Calculated properties

YPdP [F-43m]; HSE06; calculated band gap 0.99 eV